First-principles data

According to HSE06, VMoSi₄ in C2/m, no. 12 has a mean density of states in a window of roughly ±0.4 eV centred on EF of 0.274 states/eV per atom.